InAgS2 [#115], bands: hse06, direction: fastest, kelvin: 300, field: 100, length: 50 by ensemble Monte Carlo (on r2SCAN's valleys corrected by HSE06) -> mean electron velocity over the first 50 nm of travel (E = 100 kV/cm) 3.06 10⁷ cm/s, electron drift mobility in the field direction from Monte Carlo simulation 920 cm² V⁻¹ s⁻¹
CdI [R-3m], bands: hse06, direction: fastest, kelvin: 300, field: 100, length: 50 by ensemble Monte Carlo (on r2SCAN's valleys corrected by HSE06) -> mean electron velocity over the first 50 nm of travel (E = 100 kV/cm) 1.14 10⁷ cm/s, electron drift mobility in the field direction from Monte Carlo simulation 210 cm² V⁻¹ s⁻¹